Computed values

RhAlTi2 (space group P4/mmm, No. 123)
functional: DFT-PBEsol
remark: without LO-TO splitting
top optical phonon: 362 cm-1